Calculated properties

At the PBE0 level, zinc-blende BeS (F-43m) shows a volume per atom of 14.3 Å3/atom.

According to r2SCAN+D4, brucite magnesium hydroxide has a static dielectric constant ε0 of 7.2. Measurements on Mg(OH)2 (P-3m1) find a static permittivity of 8.9 (brucite).